Formula; Space group; System; Theory; Remark; Result
outward diffusive transport of F at the mixed Ni–Si termination of NiSi(010); -; lattice setting b < a < c, most weakly held atom of the F overlayer at 5.2 × 10¹⁴ atoms/cm² (3 per cell), the remaining atoms left on the surface, initial state the most stable site at depth 2.15–4.3 Å, final state the most stable site at depth ≤ 2.15 Å; BEEF-vdW + harmonic transition-state theory on rescaled rev-vdW-DF2 geometries and vibrations; "not checked against measurements; a whole plane shifted sideways, so it may depend on the slab's size"; "decadic logarithm of the 200 °C rate coefficient in s⁻¹ 3.9; decadic logarithm of the 300 °C rate coefficient in s⁻¹ 5.5; decadic logarithm of the 400 °C rate coefficient in s⁻¹ 6.6"
the aqueous cleavage of the Al-N bond of Al(OH)F(H2O)-NHAl(OH)2(H2O) (a cluster model of AlN) by HCl; -; 3 further explicit waters, etchant at 1 mol/L, its parts already together, a path on which the metal first binds the new group; ωB97M-V/SMD//B3LYP-D4; "this method missed its lab check; includes the metal's uptake of water; the metal may hold too few waters; forms with a further bridge, which can be much lower, were left out"; "complexation free energy at 25 °C (reactant complex minus separated reactants) -64.4 kJ/mol; Gibbs energy of activation Δ‡G for TS1 measured from the isolated reactants (formation of the Al-Cl bond, 25 °C) -12.3 kJ/mol; Gibbs free energy of the intermediate (bond intact, new non-water ligand on the metal) relative to the separated reactants at 25 °C -41.7 kJ/mol; ΔG(TS2, Al–N cleavage + H transfer) vs. separated reactants at 25 °C 23.2 kJ/mol; Gibbs free energy of the product complex relative to the separated reactants at 25 °C -82.1 kJ/mol"
amorphous In-Ga-Zn-O (In:Ga:Zn = 3:2:1); -; "O atom (bonded to 2 In and 2 Ga; 3.94 Å from the defect) at an O vacancy (charge +2; the missing O was bonded to 1 In and 2 Ga; nearest metals In at 1.9 Å, Ga at 2.2 Å, Ga at 2.7 Å, Ga at 3.4 Å and Ga at 3.5 Å)"; DFT (r2SCAN); "not checked against measurements; a learned potential made the glass; includes a lasting rearrangement of the glass; without the cell's charged background, about 0.2 eV higher per unit of positive charge; with the core hole its sign may differ"; "initial-state contribution to the O 1s binding energy shift from the average over O atoms in the defect-free film 0.59 eV; O 1s binding energy shift without final-state effects, relative to the same atom in the absence of the defect 0.23 eV"
CH3CH2CH3 adsorbed on Ir(100); -; -; detailed balance with unit sticking on rev-vdW-DF2; this method missed its lab check on binding energies; "log10 k_des (s⁻¹) at 200 °C 10.6; log10 k_des (s⁻¹) at 300 °C 11.4; log10 k_des (s⁻¹) at 400 °C 11.9"
gaseous Cr(C6H6); -; name: (benzene)chromium; ωB97M-V//ωB97X-D3(BJ); -; spin-state splitting Eel(quintet) − Eel(septet) 0.25 eV
surface reaction C5H5* → cyclo[CCHCHCHCH]* + H* on Mo5Si3(110) (Si termination); -; -; optB88-vdW//rev-vdW-DF2; the same calculation in rev-vdW-DF2 missed its lab check; activation barrier relative to the adsorbed reactant 0.78 eV
interstitial Ag in amorphous Ga2O3; -; ground-state site in each structural model, averaged over models; r2SCAN+rVV10 on r2SCAN geometries; "not checked against measurements; a learned potential made the glass"; (+2/+1) defect level above the top of the valence band 0.34 eV
beta-trisilicon tetranitride; P63/m; silicon-site titanium adjacent to silicon-site carbon, charge -2, atom: Ti with 4 N at 1.91 to 2.03 Å and 1 C at 2.19 Å, part of the defect; PBEsol ΔSCF on r2SCAN geometries; "such values missed their lab check, which had only other elements; the ground state's spin is unsure"; Ti 2p core-level binding energy shift relative to substitutional Ti on the Si site in charge state 0 -1.90 eV
gaseous Fe(CO)3(thf); -; name: tricarbonyl(tetrahydrofuran)iron; PBE0-D3(BJ)//ωB97X-D3(BJ); not checked against measurements; "IE_v 6.90 eV; EA_vert 0.21 eV; adiabatic electron affinity Eea 0.77 eV; anion vertical detachment energy 1.32 eV"
bixbyite diindium trioxide; -; indium vacancy adjacent to indium-site magnesium, first In site 6-coordinate by O, mean 2.18 Å, second In site 6-coordinate by O, mean 2.19 Å, spin-only moments 2 μB (charge 0) and 1 μB (charge -1); hybrid DFT (HSE06); "the carrier changes its orbital on the way; one vibration describes it poorly; such barriers missed their lab check, and real ones can be far lower"; classical thermal barrier for electron capture from the 1D configuration-coordinate model, starting charge state 0 0.10 eV
bilayer of GaSe-type GaInSe2 (Se-Ga-In-Se from the bottom) on ZrSe2 in AbC BccB stacking; -; stacking order: bottom → top, anions: uppercase, in-plane lattices: strained to match; rev-vdW-DF2; not checked against measurements; "VBM relative to the vacuum level above -6.095 eV; CB edge position vs. top vacuum level -5.532 eV"
the reaction CNH* → NH* + C* on Al/Cu-terminated η2-CuAl(001) (axes b < c < a); -; -; rev-vdW-DF2; "this method missed its lab check; the surface itself rearranges"; activation barrier relative to the adsorbed reactant 1.18 eV
initially bare Ag(111), after adsorbing 1.2 H per nm²; -; reaction H(g) → H(surface), 0.86 nm² cell; rev-vdW-DF2//r2SCAN+rVV10; r2SCAN+rVV10 missed its lab check; average ΔE of reaction over the coverage range from zero to the present coverage -2.21 eV
the gas-phase oxidative addition Mo(EtCp)2 + NH3 → MoH(EtCp)2(NH2); -; -; ωB97M-V//ωB97X-D3(BJ); this method missed its lab check on transition metals' reaction enthalpies; "enthalpy change from reactants to products at 298 K -39.1 kJ/mol; reaction free energy ΔG at 100 °C and 1 bar 27.7 kJ/mol; reaction free energy ΔG at 200 °C and 1 bar 45.3 kJ/mol; reaction free energy ΔG at 300 °C and 1 bar 62.7 kJ/mol; reaction free energy ΔG at 400 °C and 1 bar 79.8 kJ/mol"
a single Nb adatom at a close-packed step of Al(100); -; -; r2SCAN+rVV10; "the adatom is metastable, as it's lower once it enters or rearranges the surface; functionals disagree on its spin"; "closest Al contact distance at the base of the step 2.65 Å; unsigned Hirshfeld atomic spin moment at the foot of the step 1.84 μ_B"
α-cristobalite SiO2(101) at a hydroxyl coverage of 4.9 nm⁻² (one OH per silanol Si); -; "reaction O-GeF3* + H2O → O-GeF2(OH)* + HF (co-reactant's ligand exchange; following O-H* + GeF4 → O-GeF3* + HF; the grafted Ge is bonded to one O of the surface), simulation cell of area 1.63 nm²"; r2SCAN+rVV10; charges from the smooth valence density; "AIM charge of the reacting Ge atom in the transition structure 2.65 e; AIM charge of the reacting F atom in the transition structure -0.76 e"
amorphous GaZnO_x (Ga/Zn = 1/2); -; "O atom (bonded to 3 Ga; 3.96 Å from the defect) at interstitial H (charge -1; as a hydroxyl; nearest metals Zn at 2.4 Å, Zn at 2.4 Å, Zn at 2.4 Å, Zn at 2.7 Å and Ga at 2.9 Å)"; DFT (r2SCAN); "not checked against measurements; a learned potential made the glass; it may ionize in a larger cell; metals trap two of the electrons, and in HSE06 such forms are almost never as stable as charge +1; includes a lasting rearrangement of the glass; without the cell's charged background, about 0.2 eV higher per unit of positive charge; with the core hole its sign may differ"; "initial-state contribution to the O 1s binding energy shift from the average over O atoms in the defect-free film 0.34 eV; O 1s binding energy shift without final-state effects, relative to the same atom in the absence of the defect -0.01 eV"
zirconium(III) nitride; Fm-3m; under uniaxial tension along [211], all other stress components relaxed; RPBE; the same calculation in r2SCAN missed its lab check; ideal tensile strength σ_ideal at the first Cauchy stress maximum 30.5 GPa
H2F3⁻-mediated Si–N bond breaking in the Si(NH2)2(OH)-N(SiH3)2 cluster model of silicon nitride in water; -; associative pathway, 3 additional explicit waters, etchant concentration 1 mol/L; LC-ωPBE-D3(BJ)/SMD//B3LYP-D4; this method missed its lab check; "Gibbs free energy of the fourth intermediate (adduct) relative to the separated reactants at 25 °C -4.4 kJ/mol; relative Gibbs energy of intermediate 5 (adduct, 25 °C, separated reactants = 0) -16.2 kJ/mol; ΔG(TS6, Si–N cleavage) vs. separated reactants at 25 °C -1.7 kJ/mol; Gibbs free energy of the product complex relative to the separated reactants at 25 °C -93.7 kJ/mol"
ordered Mg0.75Cd0.25Te; P-43m; cadmium-site zirconium, ordered alloy; hybrid DFT (HSE06); -; "Zr–Te nearest-neighbour bond length for charge +2 2.75 Å; Zr dopant offset from the lattice site at q = +2 0.01 Å; Zr–Te nearest-neighbour bond length for charge 0 2.87 Å; Zr dopant offset from the lattice site at q = 0 0.00 Å"
AlAs:Ge (F-43m, N_Ge = 3.4×10²⁰ cm⁻³, 1.56% of Al sites); -; periodic dopants in the neutral charge state, lattice vectors of the r2SCAN-relaxed undoped host, spin-orbit effects omitted; DFT (r2SCAN); not checked against measurements; "calculated average majority-spin in-gap impurity band energy relative to the VBM 1.67 eV; calculated bottom of the majority-spin impurity band in the band gap, measured from the valence band maximum 1.39 eV; calculated E_top − E_VBM of the majority-spin in-gap impurity band 1.75 eV; filling fraction of the dopant-induced majority-spin band in the gap 79 %; fraction of the majority-spin in-gap impurity band localized on Ge 30 %; degree of localisation of the majority-spin in-gap impurity band on the atoms neighbouring Ge 43 %"
clean monoclinic HfO2 (-111) surface; -; reaction TiCl4 → TiCl3* + Cl* (dissociative adsorption), simulation cell of area 1.31 nm²; r2SCAN+rVV10; this method missed its lab check on barriers; "reaction barrier with respect to the adsorbed initial state 0.36 eV; TS energy relative to isolated reactants -2.78 eV; barrier ΔE‡ to the back reaction 0.27 eV"
amorphous In-Ga-Zn oxide (In:Ga:Zn = 1:1:2); -; O atom (bonded to 2 In and 1 Ga at 1.81 to 2.12 Å), defect-free, quenched sample 8; LAK on r2SCAN geometries; "such values missed their lab check; a learned potential made the glass"; ¹⁷O QCC (C_Q) 4.48 MHz
Ca/W co-doped tetragonal ZrO2 (P42/nmc) with 3.12% Ca and 3.12% W on the cation sites; -; unstressed, disorder represented by a single Zr30CaWO64 quasirandom cell; hybrid DFT (HSE06); not checked against measurements; tr(ε∞)/3 4.69